Q: What does mBEEF give for TiMo2NbTe3Se5 (Pm) (remark: doubtful: it includes the strain energy of another functional's geometry)?
A: The enthalpy of mixing ΔH_mix from the Pmm2 end members TiMo2NbSe8 and TiMo2NbTe8 is 9.927 meV/atom.